Q: What does HISS give for SnS2 in Fd-3m, no. 227 (+3.6% [001]/[110] shear strain)?
A: The computed lowest direct bandgap is 2.404 eV.
Measurements on unstrained SnS2 (CdI2 type (C6), P-3m1) find a smallest direct gap of 2.88 eV (direct transition, optical absorption).

Q: What does DD-RSH-CAM give for SrMg2SbBi in P3m1, no. 156 (in the BaMg2SbBi lattice)?
A: The computed lowest direct bandgap is 1.266 eV.

Task: estimate the WC result for K2HgSe in Fm-3m.
Answer: computed lowest direct bandgap 1.736 eV

Task: estimate the HSE06 result for HgO2 in Pa-3 (remark: doubtful).
Answer: computed lowest direct bandgap 0.883 eV

Task: estimate the LDA result for CsI2 in C2/m (-2% biaxial strain in the (100) plane).
Answer: computed lowest direct bandgap 1.596 eV

Q: What does rSCAN give for RbLiCdS2 in I-4m2?
A: The computed lowest direct bandgap is 2.479 eV.

Task: estimate the HISS+SOC result for K2SnHfSe4 in P2/m.
Answer: computed lowest direct bandgap 0.887 eV and hole effective mass (harmonic mean over directions) 0.297 m_0

Q: What does LDA give for PtSrTeO6 in P312, no. 149 ((0001) in-plane biaxial strain of -3%)?
A: The computed lowest direct bandgap is 2.892 eV.

Q: What does HSE06 give for SrBa2SO6 in Fm-3m, no. 225 (at a pressure of 4.5 GPa)?
A: The computed lowest direct bandgap is 5.767 eV.

Q: What does r²SCAN+SOC give for WN2 in P-6m2, no. 187?
A: The computed lowest direct bandgap is 1.222 eV.

Q: What does MS-PBEl give for RbCsO2 in Imm2, no. 44?
A: The computed lowest direct bandgap is 2.401 eV.

Task: estimate the TASK result for Al2BP2As in P3m1, no. 156 ((0001) in-plane biaxial strain of -0.5%).
Answer: computed lowest direct bandgap 1.912 eV

Q: What does HSE06 give for Sn2CN4 in Aea2?
A: The computed lowest direct bandgap is 3.020 eV.

Q: What does HSE06 give for YScAl2N4 in R3m?
A: The computed lowest direct bandgap is 2.305 eV.

Q: What does HSE06 give for Mg4HgSTe4 in R3m (on the lattice of Cd4HgSTe4)?
A: The computed lowest direct bandgap is 1.346 eV.

Task: estimate the HSE06 result for AlInSTe in Pm, no. 6 ((001)-plane biaxial strain: +1%, cell clamped out of plane).
Answer: computed lowest direct bandgap 1.957 eV